Calculated properties

Sc4Rh8Zn2CdGa (I4/mmm, tetragonal) / DFT (r2SCAN) / theoretical band gap: 0.00 eV
LiMoOsAl (F-43m, cubic), (110) surface, 8.5 Å film / r2SCAN+SOC / theoretical band gap: 0.00 eV
InGeTe3 (P21/m, monoclinic), (010) surface, 4.2 Å film / hybrid DFT (HSE06) / theoretical band gap: 0.00 eV
Al2Si2O7 (C2/m, monoclinic), (010) surface, 8.1 Å film / DFT (LDA) / theoretical band gap: 4.69 eV
Ca3RhIn3Ge2, slab cut parallel to the (10-10) plane, about 13 Å thick (on the ordered crystal's own axes), with Y for the outermost Ca / DFT (LDA) / theoretical band gap: 0.00 eV
Sr2Ni4GeSi (P-3m1, trigonal), (10-10) surface, 10.5 Å film / DFT (r2SCAN) / theoretical band gap: 0.00 eV
WMo2Al8 (C2/m), (100) surface, 4.5 Å film / DFT-PBEsol / theoretical band gap: 0.00 eV
Ba2Fe2OSe2F2 (I4/mmm, tetragonal), (100) surface, 6.2 Å film / HISS / theoretical band gap: 0.00 eV
Rb2K2OBr2 (I4/mmm, tetragonal), (100) surface, 10.3 Å film / HISS / theoretical band gap: 2.60 eV
Y2IrNi (P21/m, monoclinic), (100) surface, 15.6 Å film / hybrid DFT (HSE06) / theoretical band gap: 0.00 eV
Pd2Ag7 (P-31m), (0001) surface, 13.9 Å film / hybrid DFT (HSE06) / theoretical band gap: 0.00 eV
Cs2MgSnTe4 (I-42m) / hybrid DFT (HSE06) / theoretical band gap: 2.00 eV
Sc4C2F (R-3m, rhombohedral), (11-20) surface, 4.9 Å film / DFT-PBEsol / theoretical band gap: 0.00 eV
Ba4Mg4Ag4AlGa3 (R3m, rhombohedral) / DFT (r2SCAN) / theoretical band gap: 0.00 eV
In3Cu2Co2Sb3 (P3m1, trigonal), (11-20) surface, 8.3 Å film / hybrid DFT (HSE06) / theoretical band gap: 0.00 eV
La2PbGe2 (P4/mbm, tetragonal) / revTPSS / theoretical band gap: 0.00 eV